Compound & System & Theory & Remark & Result \\
\hline
Si(100)-(2×1)-H phase with all dimers doubly occupied as H–Si–Si–H & band of the B-B stretch of BH2 bonded to B (mixed with the skeletal bend at Si bonded to B and three Si; one mode per cell) at the reacting site after the step Si-H* + B2H6 → Si-B2H5* + H2, 1.2 nm² cell & rev-vdW-DF2 & the product may have lower forms & average bond length for the stretching mode 1.769 Å \\
a-Si3N4 with NH2 and NH surface densities of 4.3 and 4.3 nm⁻² & band of the symmetric N-H stretch of hydrogen-bonded NH2 bonded to Si (one mode per cell) at the reacting site after the step N-H* + HfCl4 → N-HfCl3* + HCl, 1.2 nm² cell & PBEsol & one small patch, and a learned potential made the glass; the product may have lower forms & average bond length for the stretching mode 1.025 Å \\
α-cristobalite SiO2(101) surface with 4.9 single silanol groups per nm² & band of the O-H stretch of weakly hydrogen-bonded OH bonded to Si (one mode per cell) at the reacting site before the step O-SiMe3* + SiH(NMe2)3 → O-SiH(NMe2)2* + SiMe3(NMe2) (earlier: SiMe3(NMe2) binds at O-H and loses NMe2 as HNMe2), 1.6 nm² cell & PBEsol & - & average bond length for the stretching mode 0.985 Å \\
hydroxylated (-111) face of monoclinic-phase HfO2 with singly coordinated OH at 2.3 nm⁻² and bridging OH at 2.3 nm⁻² & band of the Hf-O stretch of OH bonded to Hf (one mode per cell) at the reacting site before the step O-H* + SiCl4 → O-SiCl3* + HCl, 1.3 nm² cell & r2SCAN+rVV10 & - & average bond length for the stretching mode 2.037 Å; longitudinal interatomic force constant (Cartesian IFC) of the bond 12.6 eV/Å² \\